triclinic GeCO4 in P1 was studied in PBE, where its CBM effective mass equals 1.16 m_e. Within PBE, monoclinic YSc4AlN6 in Pm (remark: doubtful: the gap is so narrow that the bands may be inverted) is found to have a CBM effective mass of 0.22 m_e. Li4GeS3O in Cmc21 was studied in rSCAN, where its CBM effective mass equals 0.79 m_e. Within PBE, monoclinic La3LuO6 in Cm is found to have a CBM effective mass of 2.37 m_e. Within PBEsol+D3(BJ), a free-standing 2D crystal of rhombohedral BiSbTe3 in R3m (layer count 1) is found to have a CBM effective mass of 0.09 m_e. Li3In2CoO6 in C2/m was studied in PBE+U (remark: doubtful), where its CBM effective mass equals 2.05 m_e. Within RPBE+D3, a free-standing 2D crystal of orthorhombic In4Se3S in Pmn21 (number of layers: 2) is found to have a CBM effective mass of 0.19 m_e. Within PBEsol, triclinic Ba3SrSn4O8 in P1 is found to have a CBM effective mass of 0.67 m_e. Al3InB2N6 in P1 was studied in PBEsol, where its CBM effective mass equals 0.42 m_e. Ba3SrO4 in Pm-3m was studied in r2SCAN, where its CBM effective mass equals 0.48 m_e. Within vdW-DF, tetragonal CsK3I2Br2 in I4/mmm is found to have a CBM effective mass of 0.37 m_e. Within PW91, Cd10SeSTe8 in Pm is found to have a CBM effective mass of 0.06 m_e.